We ran DFT-r2SCAN on an O vacancy near the interface of amorphous Hf0.5Zr0.5O2 on amorphous SiO2 (3.1 Å into the amorphous SiO2 from interface 1, at a site bonded to 2 Si, Fermi level at the VBM of amorphous Hf0.5Zr0.5O2, against O2 molecules) (remark: one site in one model; a nearby site is lower; a lower state of another sort isn't counted; not checked against measurements) and found that its formation energy (charge +1) is 4.73 eV.